dissociation of adsorbed Ir(CH2CHCH2) into adsorbed Ir and adsorbed CH2CHCH2 on Si-terminated IrSi(011) (axes b < a < c) precovered with 15.3 Si atoms/nm² (lateral cell area: 1.57 nm²) was studied in r2SCAN+rVV10//rev-vdW-DF2 (remark: the same calculation in rev-vdW-DF2 missed its lab check on clean surfaces' barriers; the surface itself rearranges; the layer is metastable; the clean surface was searched harder than the layer; no saddle was found on the path), where its coverage-induced shift of the proposed path's energy maximum (vs. clean surface, gas-phase reference) equals -3.18 eV.